Al2GaP3 in P3m1 / GFN1-xTB (tight binding) / V/N 21.8 Å^3/atom
NbTaY<sub>2</sub>O<sub>8</sub> in #3, 1 + 1 superlattice / GGA-PBEsol / orientationally averaged effective hole mass (harmonic average) 1.753 m_e
Bi<sub>2</sub>SSe<sub>2</sub>, ultrathin sheet, two layers, parallel, Se over Bi / HSE06+D3(BJ) / electron affinity 4.92 eV
WSe<sub>2</sub>, ultrathin sheet, two layers, parallel, Se over Se / DFT-LDA / electron affinity 3.92 eV
CuPt-ordered In<sub>2</sub>AsSb / GGA-PBEsol / V/N 31.4 Å^3/atom
MnCdO<sub>2</sub> in #156 / HSE (remark: not the ground state) / net magnetization 1.25 μ_B/atom
IrAlMo<sub>6</sub> in #115, 2 + 2 superlattice / r²SCAN / density of states N(E) averaged over approximately E<sub>F</sub> ± 0.4 eV 0.791 states/eV per atom
Ni<sub>2</sub>PdFe in #123 / EAM (force field) / bulk modulus B<sub>0</sub> 146 GPa
W<sub>2</sub>S<sub>3</sub>Te in #156 / rev-vdW-DF2 / V/N 19.6 Å^3/atom
MoWN2 in P-3m1, 3 + 3 superlattice / GGA-PBE / density of states N(E) averaged over approximately E<sub>F</sub> ± 0.4 eV 0.462 states/eV per atom
BiMg<sub>2</sub>Li<sub>2</sub>As in #11, 4 + 4 superlattice / GGA-PBEsol / V/N 19.9 Å^3/atom
TiRuRhCo in Pmmm / DFT-LDA / density of states N(E) averaged over approximately E<sub>F</sub> ± 0.4 eV 1.155 states/eV per atom